DFT results

We ran CCSD(T) at the basis limit on the insertion of SiH2 into ClH2Si-Cl and found that its insertion barrier is -6.19 kJ/mol and its reaction energy is -212.21 kJ/mol.
When the insertion reaction of AlCl with the H₃Si–GeH₃ σ bond is calculated with CCSD(T) at the basis limit, the insertion barrier is 112.51 kJ/mol, the reaction energy is -75.93 kJ/mol and the singlet-triplet gap of the attacker is 290.86 kJ/mol.
When the insertion reaction of CF₂ with the H₃CH₂Si–NH₂ σ bond is calculated with CCSD(T) at the basis limit, the insertion barrier is 9.27 kJ/mol and the reaction energy is -162.35 kJ/mol.
When the insertion of AlF into H3Si-GeH3 is calculated with CCSD(T) at the basis limit, the insertion barrier is 127.41 kJ/mol, the reaction energy is -63.23 kJ/mol and the singlet-triplet gap of the attacker is 321.59 kJ/mol.